Formula	Symmetry	Case	Method	Remark	Result
4H-SiC	P63mc, hexagonal	(Mg_Si + B_C) complex, on the quasi-cubic site of C and the quasi-cubic site of Si, net spin 1 μB at charge +2 and 2 μB at charge +1	hybrid DFT (HSE06)	it has rearranged away from the named sites; one charge is never the lowest (negative U); the same atoms are lower as another defect	(+/2+) level relative to the valence band maximum 1.52 eV; (+/2+) level's depth below the conduction band minimum 1.62 eV
clean GaN(10-10) surface	-	surface N atom (bonded to 3 Ga, and to Cl of the adsorbate; level with the adsorbate-free surface's top heavy atom) beside reacted Cl2 (split into Cl (on N) and Cl (on Ga)), at a coverage of 1.01/nm²	r2SCAN ΔSCF on r2SCAN+rVV10 geometries	its lab check passed, but had no case like this; other products may be lower	N 1s BE shift from the substrate line (initial-state part only) 1.49 eV
Ga–N bond cleavage in Ga(NH2)2(NH3)-NHGa(NH2)2(NH3) (a cluster model of GaN) by H3PO4 in aqueous solution	-	3 extra explicit H2O, [etchant] = 1 M, incoming ligand coordinates to the metal first	PBE0-D3(BJ)/SMD//B3LYP-D4	this method missed its lab check; the metal has fewer neighbors than in many solids, so may react far more easily than its film; the metal may hold too few waters; ωB97M-V's barriers on metals are below measured ones; forms with a further bridge, which can be much lower, were left out	effective activation Gibbs energy at 25 °C (maximum rise above the lowest preceding minimum, reactants included) 39.3 kJ mol⁻¹; decadic logarithm of the Eyring–Polanyi rate per bond in s⁻¹ at 25 °C with etchant at 1 mol dm⁻³ 5.9
the aqueous reaction HOCl + H16O2Si10 (SMILES O[Si]1(O)[SiH]2[SiH2][SiH]3[SiH2][SiH]([SiH2]2)[SiH2][SiH]1[SiH2]3) → HCl + H16O3Si10 (SMILES O[Si]1(O)O[SiH]2[SiH2][SiH]3[SiH2][SiH]([SiH2]2)[SiH2][SiH]1[SiH2]3)	-	undissociated molecules at 1 mol/L in pure water, no explicit solvent	r2SCAN-D4/SMD//B3LYP-D4	checked against only a few measurements	reaction Gibbs energy ΔrG at 25 °C -426.0 kJ mol⁻¹
pristine (001) facet of m-HfO2	-	surface Hf atom (bonded to 5 O, and to F of the adsorbate; 0.9 Å below the adsorbate-free surface's top heavy atom; one of 2 alike) beside reacted XeF2 (split into Xe (on Hf) and 2 × F (on Hf)), at a coverage of 0.95/nm²	PBEsol ΔSCF on r2SCAN+rVV10 geometries	its lab check passed, but had no case like this; the surface is metastable, as it has a lower form; its calibration, in a metal, may not carry over; other products may be lower; less sure for a transition metal in a compound	Hf 4f7/2 BE (vs. E_vac of the adsorbate-free surface, one-point calibration to experiment) 21.61 eV
Ir(111), with a quarter layer of O in fcc hollows (2×2)	-	N atom (in C3H9AlN; bonded to 3 C and Al) of reacted AlH3(NMe3) (split into C3H11AlN (on Ir and O) and H (on Ir)), coverage 0.98 per nm²	r2SCAN on r2SCAN+rVV10 geometries	other products may be lower	N Bader charge (ground state) -1.30 e
amorphous Ga-Zn oxide (Ga:Zn = 1:5)	-	nearest metal to an H on metal at an O vacancy holding two H (charge 0)	r2SCAN ΔSCF	not checked against measurements; a learned potential made the glass; most sites include a lasting rearrangement of the glass	site-averaged Ga 2p CLS (6 Ga sites, site BE minus mean Ga BE in the defect-free film) 0.07 eV; lowest Ga 2p binding energy shift among 6 Ga sites with respect to the Ga average in the defect-free film -0.12 eV; Ga 2p core-level binding energy shift relative to the Ga average in the defect-free film (maximum over 6 sites where the atom is Ga) 0.44 eV; Ga 2p ΔBE spread (1σ over the 6 selected sites that are Ga) 0.21 eV; site-averaged Zn 2p CLS (10 Zn sites, site BE minus mean Zn BE in the defect-free film) 0.30 eV; lowest Zn 2p binding energy shift among 10 Zn sites with respect to the Zn average in the defect-free film -0.10 eV
gaseous MoCl4(NCMe)	-	name: (acetonitrile)tetrachloromolybdenum	B2GP-PLYP-D3(BJ)//ωB97X-D3(BJ)	not checked against measurements; the ion may have a lower form	adiabatic EA 2.33 eV
tetragonal Nb4N3	I4/mmm, tetragonal	F at a vacancy trap on the N sublattice, lowest-energy V_N site, F neighbors: 6 Nb, incl. E_f(V_N), μ_F from F2(g), μ_N from pure N	r2SCAN+rVV10 on rescaled r2SCAN geometries	not checked against measurements	dissolution energy neglecting zero-point vibrations 0.46 eV; solution energy including r2SCAN zero-point energy 0.48 eV
hexagonal La2O3	P-3m1	F on O's site next to a vacancy of O, charge -2, spin 3/2, on the O site with 6 La at a mean 2.73 Å and the O site with 4 La at a mean 2.39 Å, about Cs symmetry, nucleus: La with 6 O at 2.41 to 2.86 Å, 3.69 Å from the atom with the most spin	PBEsol on HSE06 geometries	the ground state is unsure	spin-up minus spin-down electron count in the atom's Voronoi cell 0.220 electrons
a-In–Ga–Zn–O with cation ratio In:Ga:Zn = 3:1:1	-	O atom (neighbours In at 2.10 Å (which has 5 O), In at 2.12 Å (5 O), In at 2.16 Å (6 O)), quenched structure 8, no defects, broadening of 1 eV, energy axis shifted so the ZnO peak matches experiment	r2SCAN with a full core hole	not checked against measurements; a learned potential made the glass	O K-edge σ_abs at peak 1 of 5 0.87 Mb; maximum cross-section σ_max of O K-edge absorption peak 2 of 5 0.81 Mb; maximum cross-section of the 3rd of 5 peaks in the O K-edge absorption spectrum 0.66 Mb; oxygen K-edge X-ray absorption cross section at peak 4 of 5 0.70 Mb; oxygen K-edge X-ray absorption cross section at peak 5 of 5 0.47 Mb
adsorbed CH3NCHCCH2 → adsorbed CH2CCHNCH2 + adsorbed H on θ-CuAl2(101) with Al/Cu termination	-	-	harmonic transition-state theory on rev-vdW-DF2	this method missed its lab check on barriers	200 °C forward rate constant, log10(k/s⁻¹) 0.2; 300 °C forward rate constant, log10(k/s⁻¹) 2.3; 400 °C forward rate constant, log10(k/s⁻¹) 3.9; log10 kb (s⁻¹ per site, unit coverages) at 300 °C 8.2
saturated AlN(10-10) with one Al–NH2 bond per topmost Al and one N–H bond per topmost N	-	band of the rock of NH2 bonded to Al (6 modes per cell) at the reacting site before the step N-H* + HfCl4 → N-HfCl3* + HCl, slab model with a cell area of 0.9 nm²	r2SCAN+rVV10	-	intensity-weighted mean harmonic frequency 730 1/cm; harmonic band position after H → D exchange 542 1/cm
the reaction CH3CH2OH* → CH3CH2O* + H* on Ru(0001) precovered with 1.3 dmpd per nm²	-	1.59 nm² cell, dmpd: 2,4-dimethylpentadienyl	RPBE//rev-vdW-DF2	any barrier to entering the layer is left out	TS energy vs. gas-phase reactant 0.86 eV
gas-phase insertion pathway from B(CH3)3 + GeH2 to CH3B(CH3)GeH2CH3	-	-	ωB97X-D3(BJ)	-	d(B-C) for the reacting bond of reactant 1 1.58 Å; Mayer bond order in reactant 1 of the B–C bond involved in the reaction 1.19; Hirshfeld partial charge on the B atom of the first reactant 0.20 e
single Mo adatom on Al(111) with 0.25 ML Pt substituted into the top layer	-	-	DFT-PBEsol	the same calculation in r2SCAN+rVV10 missed its lab check on metal adatoms; a lower site may have been missed; the adatom is metastable, as it's lower once it enters or rearranges the surface; the added element's arrangement is assumed	E_ads (vs. isolated atom, negative = bound) -3.344 eV
amorphous Ti47N33O20 with one Ti atom replaced by Bi	-	average over sites	PBEsol on r2SCAN geometries	not checked against measurements; a learned potential made the glass	formation energy of the substitutional atom, bulk Bi and Ti references 6.49 eV
ZnF2(ads) → ZnF(ads) + F(ads) on the Pt(111) surface	-	-	harmonic transition-state theory on RPBE//rev-vdW-DF2	-	200 °C forward rate constant, log10(k/s⁻¹) 9.6; 300 °C forward rate constant, log10(k/s⁻¹) 10.1; 400 °C forward rate constant, log10(k/s⁻¹) 10.4; log10 kb (s⁻¹ per site, unit coverages) at 300 °C 11.1; log10 of the reactive sticking coefficient at 300 °C -1.3
pristine (-111) facet of m-ZrO2	-	Si atom (bonded to 4 Cl, and to O of the surface) of intact adsorbed SiCl4, at a coverage of 0.75/nm²	HSE06 ΔSCF on r2SCAN+rVV10 geometries	not checked against measurements; at best metastable, as a reacted form is lower	Si 2p3/2 XPS peak shift in binding energy, referenced to Si with 4 bonded Cl neighbours in SiCl4 vapour -2.00 eV
copper (100) (clean starting surface, added chlorine coverage 7.9 nm⁻²)	-	recoil ejection of Cu from the surface, kick along the outward normal to the Cu atom, which has 8 Cu-Cu and 2 Cu-Cl bonds to the surface and lies 1.66 Å below the highest atom, 1.01 nm² cell at 0 K, one trajectory after a recoil of 6.237 eV, the departing fragment being the kicked atoms with any ligands that hung on them, less any that have broken away	r2SCAN molecular dynamics	-	peak retarding force on the leaving fragment 3.07 eV/Å; rise of the departing fragment at the maximum attractive force 5.13 Å
an interstitial N2 molecule in amorphous In-Zn oxide (In:Zn = 1:1)	-	-	HISS	a learned potential made the glass; not checked against measurements; a lower hop is often missed; one hop doesn't show how mobile it is	SD of the minimum one-step N2 hopping barrier across sites bordering voids (charge state 0) 0.86 eV
Gd-substituted Pbca Hf0.75Zr0.25O2 (antipolar orthorhombic), Gd/(all cations) = 12.5%, compensating O vacancy site fraction = 3.12%	-	zero external stress, random alloy modelled by one Hf21Zr7Gd4O62 SQS	r2SCAN+rVV10	not checked against measurements	shortest edge length of the pseudo-cubic unit cell 5.060 Å; intermediate pseudocubic lattice parameter 5.125 Å; longest pseudocubic lattice constant 5.262 Å
a-In–Ga–Zn–O with cation ratio In:Ga:Zn = 2:1:1	-	O atom (neighbours In at 2.12 Å (which has 5 O), In at 2.19 Å (6 O), In at 2.20 Å (6 O), In at 2.24 Å (6 O)), quenched structure 8, no defects, broadening of 1 eV, energy axis shifted so the ZnO peak matches experiment	r2SCAN with a full core hole	not checked against measurements; a learned potential made the glass	O K-edge σ_abs at peak 1 of 2 1.32 Mb; maximum cross-section σ_max of O K-edge absorption peak 2 of 2 0.86 Mb
cobalt substituted for silicon at the (101) twin boundary in MnP-structured NiSi	-	Γ = 1/1.01 atoms/nm²	RPBE	not checked against measurements; the fracture surfaces are metastable	change in Griffith work of interfacial separation per solute atom (Rice-Wang, negative if embrittling), solute kept at the site where cleavage finds it -0.33 eV